LaPt₃Ge (space group #107) by DFT (r2SCAN) -> theoretical band gap with SOC 0.00 eV
SrNi6Si4 (space group P-6m2) by DFT (r2SCAN) -> intensity reflection coefficient at 450 nm 42 %, intensity reflection coefficient at 550 nm 52 %, intensity reflection coefficient at 633 nm 51 %, intensity reflection coefficient at 650 nm 51 %
K3Li2NbF9 (space group P-3m1) by hybrid DFT (HSE06) -> magnitude of the largest Nb magnetic moment within atomic spheres 0.49 μB
Y₂IrAu₃Al₄ (space group #115) by DFT (r2SCAN) -> bulk resistivity times mean free path along the axis where the product is largest 31.9 ×10⁻¹⁶ Ω m²
Na₂Mn₃Br₆Cl₂ (space group #166) by r2SCAN+U+rVV10 -> conduction-band density-of-states effective mass 5.4 mₑ, effective DOS Nc (T = 300 K) 3.2e+20 cm⁻³, separation between the lowest conduction band and the next one of the same spin 0.00 eV, mh* 2.3 mₑ, density of states effective mass of holes 2.7 mₑ, NV (300 K) 1.1e+20 cm⁻³
ordered Rb₀.₂K₀.₈Br (space group #71) by hybrid DFT (HSE06) -> theoretical direct band gap 5.63 eV, theoretical band gap with SOC 5.46 eV, theoretical direct band gap with SOC 5.46 eV
RaLa₂PdO₅ (space group #127) by DFT (r2SCAN) -> occupation n_2p per O atom 4.9, normalized first moment of the occupied O 2p projected density of states about the VBM -2.23 eV
C12H12N6O2 (space group P21/c) by r2SCAN+rVV10 -> me* 3.10 mₑ
Ti3WN4 (space group Pm-3m) by DFT (r2SCAN) -> ε2^inter(0.5 eV) 49, ε2^inter(0.75 eV) 26, ε2^inter(1 eV) 15, ε2^inter(1.25 eV) 12, ε2^inter(1.5 eV) 7.7, ε2^inter(2 eV) 3.0
Ti₃Co₂Zn (space group #123) by DFT (r2SCAN) -> modulus of rigidity 78.1 GPa, E 199 GPa, Poisson's ratio (μ) 0.27, density 6.46 g/cm3, bulk modulus −V(∂P/∂V) 146 GPa, universal anisotropy 0.32
PaBr4F (space group I4/m) by r2SCAN+rVV10 -> occupation n_6d per Pa atom 1.8, normalized first moment of the occupied Pa 6d projected density of states about the VBM -2.47 eV, occupation n_5f per Pa atom 1.6, normalized first moment of the occupied Pa 5f projected density of states about the VBM -1.18 eV, occupation n_4p per Br atom 5.1, normalized first moment of the occupied Br 4p projected density of states about the VBM -1.24 eV
CuAl (space group #198) by DFT (r2SCAN) -> absorption cross section per unit volume of a small sphere in water from 400 to 700 nm 7.1 μm²/μm³, absorption cross section per unit volume of a small sphere in water from 700 to 1350 nm 2.0 μm²/μm³